Simulation summary

Formula	Symmetry	Method	Result
InV₂O₆	C2	r2SCAN+U	electron mass (at 17° from the normal to the bc plane) 1.3 m_e; electron mass (along b) 2.0 m_e; electron mass (at 17° from c) 3.1 m_e
LaPtGa₂Al₄	P4/mmm	r2SCAN	field gradient Vzz (La) 8.13 ×10²¹ V/m²; field gradient's asymmetry (La) 0.00; quadrupole coupling size (La) 40.5 MHz; highest NQR line (La) 8.68 MHz; field gradient Vzz (Ga) -0.98 ×10²¹ V/m²; field gradient's asymmetry (Ga) 0.00